Computed values

gas-phase dissociation SeMe(SMe)⁺ → SeMe + SMe⁺ | ωB97M-V//ωB97X-D3(BJ) (remark: not checked against measurements) | dissociation energy at 0 K: 3.66 eV
β-gallium oxide, chromium-for-gallium substitution (CrGa), 4i site, CN = 6 (O), d_avg = 2.00 Å, optimal growth limit for incorporation, with μ_Cr − μ_Cr(elemental) = -1.09 eV and μ_Ga − μ_Ga(elemental) = -0.17 eV | r2SCAN with HSE06 band edges (remark: not checked against measurements) | formation energy with Fermi level at valence band top (charge +2): -2.24 eV | formation energy with Fermi level at valence band top (charge +1): -1.65 eV | formation energy with Fermi level at valence band top (charge 0): 0.04 eV | formation energy with Fermi level in mid gap: 0.04 eV